GaN, manganese-calcium pair (Mn_Ga–Ca_Ga), charge -1, spin 2, about Cs symmetry, nucleus: Ga with 4 N at 1.94 to 1.95 Å, 3.12 Å from the atom with the most spin, mean of 2 alike by HSE06 (remark: the isotropic part lacks core polarization) -> ⁶⁹Ga isotropic hyperfine coupling 9.04 MHz, b(⁶⁹Ga) (axial hf term, A∥ = a + 2b) 0.70 MHz
monoclinic Ga2O3, tungsten-on-gallium substitution (W_Ga), charge 0, spin 3/2, on the Ga site with 6 O at a mean 2.00 Å, about Cs symmetry, nucleus: Ga with 4 O at 1.83 to 1.87 Å, 3.43 Å from the atom with the most spin, mean of 2 alike by HSE06 (remark: the isotropic part lacks core polarization) -> ⁶⁹Ga isotropic hyperfine coupling 14.9 MHz, b(⁶⁹Ga) (axial hf term, A∥ = a + 2b) 0.66 MHz
zinc-blende GaP (F-43m), N on P's site next to a vacancy of Ga, charge -1, spin 1, about C3v symmetry, nucleus: Ga with 4 P at 2.34 to 2.37 Å, 2.34 Å from the atom with the most spin, mean of 3 alike by DD-PBE0 on HSE06 geometries (remark: the isotropic part lacks core polarization) -> ⁶⁹Ga isotropic hyperfine coupling -18.8 MHz, b(⁶⁹Ga) (axial hf term, A∥ = a + 2b) 0.91 MHz